Crystal & Case & Functional & Remark & E_th (thermochemical, 0 K) [eV] \\
\hline
RhCl2⁻ formation by electron attachment to gas-phase RhCl3 with loss of a neutral chlorine atom & - & r²SCAN-D4//ωB97X-D3(BJ) & not checked against measurements; a ground state's spin is unsure & -0.87 \\
gas-phase dissociative electron attachment e⁻ + Al(SiMe3)Cl2 → Al(SiMe3)Cl⁻ + Cl & - & CCSD(T)//ωB97X-D3(BJ) & not checked against measurements & 3.41 \\
gas-phase electron–YFCl2 collision process yielding the YFCl⁺ fragment ion, a neutral Cl atom and 2 free electrons & - & CCSD(T)//ωB97X-D3(BJ) & not checked against measurements & 11.86 \\
gas-phase dissociative electron attachment e⁻ + SiMe(SiH3) → Si(SiH3)⁻ + CH3 & - & CCSD(T)//ωB97X-D3(BJ) & not checked against measurements & 1.27 \\
gas-phase electron–MoClBr4 collision process yielding the MoClBr3⁺ fragment ion, a neutral Br atom and 2 free electrons & - & r²SCAN-D4//ωB97X-D3(BJ) & not checked against measurements & 9.73 \\
gas-phase dissociative ionization e⁻ + HfCl3(NHMe) → HfCl2(NHMe) + Cl⁺ + 2 e⁻ & - & B2GP-PLYP-D3(BJ)//ωB97X-D3(BJ) & not checked against measurements & 18.22 \\
I⁺ fragment ion production via e⁻ + AlHI → AlH + I⁺ + 2e⁻ in the gas phase & - & B2GP-PLYP-D3(BJ)//ωB97X-D3(BJ) & not checked against measurements & 12.52 \\
the gas-phase dissociative ionization e⁻ + InMe(SiH3) → In(SiH3)⁺ + CH3 + 2 e⁻ & - & r²SCAN-D4//ωB97X-D3(BJ) & not checked against measurements & 8.32 \\
gas-phase dissociative ionization e⁻ + AlCl(NMe3) → AlCl⁺ + NMe3 + 2 e⁻ & - & B2GP-PLYP-D3(BJ)//ωB97X-D3(BJ) & not checked against measurements & 9.77 \\
gas-phase dissociative ionization e⁻ + MgHEt → MgH + C2H5⁺ + 2 e⁻ & - & B2GP-PLYP-D3(BJ)//ωB97X-D3(BJ) & not checked against measurements & 10.43 \\
the gas-phase ion-pair formation e⁻ + CF3CHFCHF2 → CHF2CHF⁻ (as loosely held pieces) + CF3⁺ + e⁻ & parent molecule: 1,1,1,2,3,3-hexafluoropropane & r²SCAN-D4//ωB97X-D3(BJ) & not checked against measurements & 11.13 \\
gas-phase electron–HfF4(NH3) collision process yielding the HfF3(NH3)⁺ fragment ion, a neutral F atom and 2 free electrons & - & ωB97M-V//ωB97X-D3(BJ) & not checked against measurements & 12.86 \\
the gas-phase dissociative ionization e⁻ + AlS → Al⁺ + S + 2 e⁻ & - & ωB97M-V//ωB97X-D3(BJ) & not checked against measurements & 9.82 \\
gas-phase DEA channel Al(OH)3 + e⁻ → Al(OH)2 + OH⁻ & - & r²SCAN-D4//ωB97X-D3(BJ) & not checked against measurements & 3.67 \\
the gas-phase ion-pair formation e⁻ + MoCl2(NCMe) → MoCl(NCMe)⁺ + Cl⁻ + e⁻ & NCMe: acetonitrile & ωB97M-V//ωB97X-D3(BJ) & not checked against measurements & 7.29 \\
gas-phase dissociative electron attachment e⁻ + AlH3(NCMe) → AlH3⁻ + MeCN & NCMe: acetonitrile & PBE0-D3(BJ)//ωB97X-D3(BJ) & not checked against measurements & 0.43 \\